DFT results

reduced-density amorphous InGaZnO<sub>4</sub> (ρ = 5.24 g cm⁻³), O atom (bonded to 2 Ga; 2.94 Å from the defect) at interstitial H (charge -1; as H on metal; nearest metals In at 1.7 Å, Ga at 3.1 Å, Ga at 3.5 Å, Zn at 3.7 Å and Ga at 3.7 Å) by HSE06 on r2SCAN geometries (remark: such values missed their lab check; a learned potential made the glass; usually not the lowest form at this charge) => ¹⁷O QCC (C_Q) -6.45 MHz